Simulation summary

Q: What does DFT (PBEsol) give for Mo3IrRuAl3 in P3m1, No. 156?
A: The lowest optical phonon frequency at Γ (imaginary shown as negative) is 109.0 cm-1, the phonon-induced electrical resistivity parallel to the basal plane at 300 K is 38.42 μΩ cm, the phonon contribution to the c-axis resistivity at 300 K is 101.6 μΩ cm, the electron-phonon interaction constant lambda is 0.352 and the electron MFP at 300 K is 5.101 nm.

Task: estimate the DFT-LDA result for YTi2Ru3 in P4/mmm, No. 123.
Answer: volume per atom 15.3 A^3/atom

Q: What does AM05 give for RhNiCuIn in F-43m, No. 216?
A: The calculated bandgap is 0.00 eV.

Task: estimate the HSE06+D3 result for GaBr2I in P-1 (at 8 GPa) (remark: without LO-TO splitting).
Answer: highest Γ-point phonon frequency 333 cm-1

Q: What does hybrid DFT (HSE06) give for YAgSe2 in P2/m, No. 10 (remark: doubtful)?
A: The hole effective mass (harmonic mean over directions) is 0.655 m_0.

Task: estimate the PBEsol+SOC result for La2FeNiO6 in R-3.
Answer: density of states within about 0.2 eV of the Fermi energy 0.476 states/eV per atom, maximum local spin moment 2.133 μ_B and highest atom-resolved orbital moment mL in absolute value 0.100 μ_B

Task: estimate the rev-vdW-DF2 result for r-BN in R3m (+3% uniaxial strain along [11-20]).
Answer: lowest optical phonon frequency at Γ (imaginary shown as negative) 744.6 cm-1

Q: What does mBEEF give for Ta3W2 in I4/mmm, No. 139?
A: The formation energy from the elements is -0.09 eV per atom.